Computed values

Compound & Symmetry & System & Functional & Remark & Result \\
\hline
AuSb$_4$Te$_7$ & P-3m1, no. 164 & $\mathrm{Sn_{Sb}}$ defect (site 2 of 2), 1 in 12 & vdW-DF2 & doubtful: the cells may differ in a second way, such as a distortion that only some of them made, so their differences needn't come from the stated change & density of states within about 0.4 eV of the Fermi energy 0.563 states/eV per atom \\
Nb$_8$N & P4$_2$/mnm, no. 136 & $\mathrm{Ti_{Nb}}$ defect (14-fold site), 1 in 32 & DFT-r2SCAN & - & density of states within about 0.4 eV of the Fermi energy 0.899 states/eV per atom \\
Zr$_3$TiWSi$_3$ & P-6c2, no. 188 & $\mathrm{Sc_{Ti}}$ defect, 1 in 4 & DFT-HSE06 & - & density of states within about 0.4 eV of the Fermi energy 0.446 states/eV per atom \\
ScPdZn4 & F-43m & - & DFT-r2SCAN & - & density of states within about 0.4 eV of the Fermi energy 0.620 states/eV per atom \\
Co$_4$ZrNbGe$_4$ & Cmmm, no. 65 & - & SCAN & - & density of states within about 0.4 eV of the Fermi energy 0.572 states/eV per atom \\
Ba$_3$LaAu$_4$ & P4/mmm, no. 123 & $\mathrm{Pt_{Au}}$ defect (8-fold site), 1 in 16 & DFT-r2SCAN & - & density of states within about 0.4 eV of the Fermi energy 0.711 states/eV per atom \\
VPt12Au3 & P4/mmm & - & DFT-PBEsol & - & density of states within about 0.4 eV of the Fermi energy 1.090 states/eV per atom \\
Co3CuAl3 & R3m & Hg substituting for Al (next to 6 Al and 6 Co), 16.7% Hg & DFT-PBEsol & - & density of states within about 0.4 eV of the Fermi energy 0.788 states/eV per atom; maximum atom-resolved spin moment 1.736 Bohr magnetons \\
Nb$_8$TaAl$_3$Mo$_4$ & Pm-3m, no. 221 & - & DFT-r2SCAN & - & density of states within about 0.4 eV of the Fermi energy 0.677 states/eV per atom \\
Ru$_2$CoNi$_2$Al$_5$ & P4mm, no. 99 & - & r2SCAN+rVV10 & - & density of states within about 0.4 eV of the Fermi energy 0.397 states/eV per atom \\
PdAgZn2 & P4/mmm & - & DFT-r2SCAN & - & density of states within about 0.4 eV of the Fermi energy 0.303 states/eV per atom \\
Ti$_2$MnTe$_6$ & - & $\mathrm{Mn_{Te}}^{×}$ defect (next to 2 Mn and 1 Ti) in a sheet, 27-atom cell & HLE17 & - & density of states within about 0.4 eV of the Fermi energy 0.476 states/eV per atom; electron spin polarization in an energy window around E$_F$ 42.37 %; net μ$_{spin}$ per cell 16.86 Bohr magnetons; maximum atom-resolved spin moment 3.863 Bohr magnetons \\
Sc$_3$Ru$_2$Co & C2/m, no. 12 & $\mathrm{Fe_{Ru}}$ defect, 1 in 8 & optPBE-vdW & - & density of states within about 0.4 eV of the Fermi energy 0.785 states/eV per atom; electron spin polarization in an energy window around E$_F$ -22.14 %; net μ$_{spin}$ per cell 2.545 Bohr magnetons; maximum atom-resolved spin moment 2.259 Bohr magnetons \\
rutile-type RuO$_2$ & - & $\mathrm{C_{O}}$ defect, 1 in 16 & BEEF-vdW & - & density of states within about 0.4 eV of the Fermi energy 0.686 states/eV per atom \\
YAg$_5$ & F-43m, no. 216 & $\mathrm{Ag_{Y}}^{×}$ defect, 24-atom cell & DFT-PBEsol & - & density of states within about 0.4 eV of the Fermi energy 0.439 states/eV per atom \\
LaYRuPd & F-43m & Ag substituting for Ru, 1 in 8 & DFT-HSE06 & - & density of states within about 0.4 eV of the Fermi energy 0.421 states/eV per atom \\